Simulation summary

With rev-vdW-DF2, we obtain for VSn3S8 (space group P3m1) a formation enthalpy of -0.58 eV/atom.
With OFR2, we obtain for S (space group P3221) (at 0.5 GPa) an orientationally averaged effective hole mass (harmonic average) of 1.690 m_0.
With MACE-MPA-0 (machine-learned potential), we obtain for MnRu4Sn3 (space group I4/mmm) an incompressibility of 184 GPa.
With DFT-PBEsol, we obtain for Y2AlCo3 (space group R-3m) a volume per atom of 15.4 A^3/atom.
With PBEsol+DMFT, we obtain for Co2NiIn3 (space group I4/mmm) (I4/mmm order with 56% unlike pairs) a largest persistent d-electron local moment in the paramagnet of 0.465 μ_B, an instantaneous d-shell moment (maximum over sites) of 1.417 μ_B and a quasiparticle mass enhancement of 1.768.
With DFT-PBEsol, we obtain for AgNi8CuSn2 (space group P3m1) a D(E) averaged from about 0.4 eV below to about 0.4 eV above E_F of 1.128 states/eV per atom.
With DFT-PBEsol, we obtain for K2Al2Se3S (space group Pm) an electron effective mass m* of 0.31 m_0.
With DFT-r2SCAN, we obtain for CoPtNi3Al5 (space group I4/mmm) a D(E) averaged from about 0.4 eV below to about 0.4 eV above E_F of 0.356 states/eV per atom, a DOS spin polarization near E_F of -11.24 %, a largest local magnetic moment (spin contribution) of 1.254 μ_B and a total energy minus that of the P4mm configuration in which 18% of pairs are unlike of -8.840 meV per atom.
With DFT-r2SCAN, we obtain for Pb3Sn3Se4Te2 (space group C2/m) (+6.75% shear strain between [010] and [001]) an average distance from each atom to its closest neighbor of 3.064 angstrom, a shortest bond length from Pb to its first coordination sphere of 3.017 angstrom and a longest Pb–X distance (X = first-shell neighbor) of 3.180 angstrom.
Calculations on CrAl (space group Pm-3m) with DFT-PBEsol yield a total magnetic moment per atom of 0.00 μB/atom.
With LAK, we obtain for IrPb2 (space group Fm-3m) a volume per atom of 26.0 A^3/atom.
Calculations on SiSb4Se7 (space group P-3m1) with PBE0-1/3+SOC yield a calculated direct band gap of 0.784 eV.